Simulation summary

We ran r2SCAN+rVV10 on an isolated slab with 6 metal-atom layers built from bulk non-polar Pbcn HfO2 in the (001) orientation (indexed on a 4.9 × 5.7 × 5.2 Å cell, with 1 H2O taken up on each face per 28 Å² cell) (remark: not checked against measurements; sensitive to the arrangement of H) and found that its magnitude of the difference between its faces' vacuum levels is 0.01 eV and its change in ionisation energy from the bare film (from the bulk band edge, mean of both faces) is -0.93 eV.

We ran LDA on r2SCAN+rVV10 geometries on a free-standing (101) film of 5 cation layers cut from tetragonal (P42/nmc) Hf0.5Zr0.5O2 (indexed on a 3.6 × 3.6 × 5.2 Å cell, Hf and Zr in alternate planes, with 5 H2O taken up on each face per 45 Å² cell) (remark: not checked against measurements; some molecules are loosely bound and turn easily; sensitive to the arrangement of H) and found that its magnitude of the difference between its faces' vacuum levels is 0.94 eV.

We ran LDA on r2SCAN+rVV10 geometries on a free-standing (011) slab of monoclinic (P21/c) ZrO2 with 8 cation layers (with 3 H2O taken up on each face per 38 Å² cell) (remark: not checked against measurements; sensitive to the arrangement of H) and found that its magnitude of the difference between its faces' vacuum levels is 0.00 eV.